DFT results

Q: What does r²SCAN+rVV10 give for Pa1 Rb3 Se8 U3 (space group R3̄m)?
A: The mean net atomic charge of Rb from Bader analysis is 0.80 e, the mean net atomic charge of Pa from Bader analysis is 2.06 e, the mean net atomic charge of U from Bader analysis is 1.85 e and the mean net atomic charge of Se from Bader analysis is -1.25 e.

Task: estimate the r²SCAN with hybrid band edges result for the GaN–amorphous Al₀.₇Si₀.₃O₀.₆₆N₀.₆₆ interface (remark: a learned potential made the glass; this method missed its lab check).
Answer: valence band offset (VBO, barrier for holes) 0.089 eV

Task: estimate the HSE06 result for N on O's site next to a vacancy of O in alpha-quartz SiO2 (space group P3221) (remark: shallow levels aren't counted).
Answer: most negative thermodynamically stable charge state -1 e

Q: What does r²SCAN+rVV10 give for 197Au Mössbauer spectroscopy of Au3 Rb3 Sb2 (space group R3̄m)?
A: The QS(Au) is -4.62 mm/s, the electric field gradient (EFG) Vzz at gold nuclei is -43.3 ×10²¹ V/m² and the quadrupole asymmetry parameter for gold is 0.20.

Q: What does r2SCAN give for Cu1 La1 (space group Cmcm)?
A: The abs(CQ) for Cu is 27.9 MHz and the frequency of the uppermost Cu NQR line is 14.2 MHz.

Task: estimate the r2SCAN result for Al6 Pt1 Y1 (space group P4/mmm).
Answer: electric field gradient (EFG) Vzz at platinum nuclei 10.4 ×10²¹ V/m² and quadrupole asymmetry parameter for platinum 0.00

Q: What does r2SCAN give for Pt1 Si2 Y2 (space group P4/mbm)?
A: The quadrupole asymmetry parameter for yttrium is 0.54, the electric field gradient (EFG) Vzz at platinum nuclei is -17.0 ×10²¹ V/m², the quadrupole asymmetry parameter for platinum is 0.00 and the quadrupole asymmetry parameter for silicon is 0.37.

Task: estimate the r²SCAN with HSE06 band edges result for P on Ta's site in Ta3N5 (space group Cmcm) (site 8f at 0 0.13 0.56).
Answer: transition level (4+/3+) above Ev 0.89 eV and transition level (4+/3+) below Ec 1.35 eV

Q: What does r2SCAN give for Cs2NiFe(CN)6 (space group Fm-3m) (at 300 K)?
A: The median mean free path Λ of thermal energy carriers is 4.1 nm and the thermal-conductivity-weighted median phonon lifetime is 1.2 ps.

Task: estimate the r²SCAN+SOC result for V2CS (space group R-3m).
Answer: magnetic anisotropy constant K -0.098 MJ/m³ and E_MCA -0.014 meV per magnetic atom

Q: What does r²SCAN+SOC give for Ti3CoN (space group Cmcm)?
A: The m_orb(Co) for M ∥ a is 0.031 Bohr magnetons and the Co orbital magnetic moment (spin quantization axis along b) is 0.032 Bohr magnetons.

Task: estimate the r2SCAN result for 193Ir Mössbauer spectroscopy of Ir4 Si10 Tm5 (space group P4/mbm).
Answer: QS(Ir) -1.36 mm/s, electric field gradient (EFG) Vzz at iridium nuclei -8.49 ×10²¹ V/m² and quadrupole asymmetry parameter for iridium 0.48